{"compound": "Ga2SeS", "space_group": "#156", "system": "freestanding sheet, 3 layers", "method": "PBE+D3(BJ)", "average nearest-neighbor distance [Å]": 2.419, "thickness d from the bottommost to the topmost atom [Å]": 20.41, "average spacing between adjacent layers [Å]": 7.835}
{"compound": "TaVO5(0 1 0)", "space_group": "#11", "system": "9.3 Å film", "method": "r²SCAN", "valence band maximum below the vacuum level [eV]": 6.66}